Computed values

IrNi4 [I4/mmm] by DFT (r2SCAN) -> largest atomic moment 0.83 μB, magnetisation 0.73 T, size of the spin polarisation at Fermi level 58 %, lead of parallel spins over the best other order 29 meV per magnetic atom
SiTc2W (110) surface [Fm-3m] by DFT (r2SCAN) -> surface energy 2.76 J/m²
ordered Hf0.5Ti1.5As [I4mm] by DFT (r2SCAN) -> density 7.86 g/cm³, energy above competing phases 16 meV/atom, cohesive energy 5.31 eV/atom, states at Fermi level 0.50 per eV per atom
HNa [Fm-3m] by the RPA on a reaction (on r2SCAN's orbitals) -> energy to give off H2 by the RPA 1.31 eV per molecule
MnF2 [Fm-3m] by r2SCAN+U -> density 4.46 g/cm³, energy above competing phases 27 meV/atom; vs measured: MnF2 (tetragonal, P42/mnm): density = 3980 kg/m³ (298 K)
CaGa2Ni [Cmcm] by DFT (r2SCAN) -> bulk modulus 67 GPa
ordered Ga0.5Al0.5PO4 [C2] by DFT (r2SCAN) -> formation energy -2.58 eV per atom
ordered Ba0.5Sr0.5MoO3 [Fm-3m] by DFT (r2SCAN) -> volume 13.0 Å³ per atom
O10Ru3Sr2 [P-1] by DFT (r2SCAN) -> largest atomic moment 1.45 μB, magnetisation 0.00 T
Al2Be3O18Si6 beryl (0001) surface by DFT (r2SCAN) -> surface energy 1.68 J/m²
Ag2CdSSe3Si (101) surface [P1] by DFT (r2SCAN) -> surface energy 0.33 J/m²
Co8Ir [I4/mmm] by DFT (r2SCAN) -> shear modulus 104 GPa, Young's modulus 268 GPa